| crystal | symmetry | theory | result |
|---|---|---|---|
| W<sub>2</sub>Mo<sub>2</sub>N<sub>3</sub> | R3m | DFT (PBEsol) | formation enthalpy -0.5 eV atom⁻¹ |
| YPtIn | Pnma | DFT (PBE) | mass density 9.95 g/cm³; energy above the convex hull of competing phases 29 meV per atom; E<sub>coh</sub> per atom 4.99 eV atom⁻¹; total DOS at the Fermi energy 0.52 per eV per atom |